At the r2SCAN meta-GGA level, TlPdTe (Pnma, No. 62) shows a density of 9.65 g/cm³, an energy above competing phases of 82 meV/atom, a cohesive energy of 3.11 eV/atom and a states at Fermi level of 0.56 per eV per atom.